{"compound": "TiTaC", "space_group": "P3m1", "method": "r2SCAN+rVV10", "density of states within about 0.4 eV of the Fermi level [states/eV per atom]": 0.701}
{"compound": "In2Ga4Te3S3", "space_group": "Cm", "system": "atomically thin sheet, number of layers: 2", "method": "HSE06+D3(BJ)", "mean electron effective mass [m_e]": 0.28}